Calculated properties

ThSc3As4 [Pm-3m]; DFT-PBEsol; heat of formation: -1.32 eV atom⁻¹